DFT results

Calculations on tetragonal Ca2Cu3AlGe4 [P-4m2] with PET-OMat-S (machine-learned potential) (remark: without LO-TO splitting) yield a maximum zone-center phonon frequency (no LO-TO splitting) of 306 cm⁻¹. Calculations on CuNi4In [P-6m2] with DFT-r2SCAN yield a computed VBM–CBM gap of 0.00 eV. With DFT-HSE06, we obtain for monoclinic Ga2Y3N5 [C2/m] a volume per atom of 13.0 Å3/atom. Calculations on orthorhombic MoP2 [Cmc2_1] ((001) biaxial strain, ε = -0.8%) with SevenNet-0 (machine-learned potential) yield a strain energy of 0.767 meV/atom and an average in-plane stress (tensile positive) of -1.049 GPa.